DFT results

When a free-standing (100) film of 6 cation layers cut from β (C2/m) Ga2O3 (indexed on a 12.2 × 3.0 × 5.8 Å cell, 2×1 cell, bare, doped with 2 N for O and 1 O vacancy per 35 Å² cell, dopants in the outermost cation layer) is calculated with one-shot HSE06 on r²SCAN+rVV10 orbitals and geometries (remark: the same calculation in r2SCAN+rVV10 missed its lab check), the dopant E_seg vs. mid-film position (favorable if negative) is 0.045 eV per N.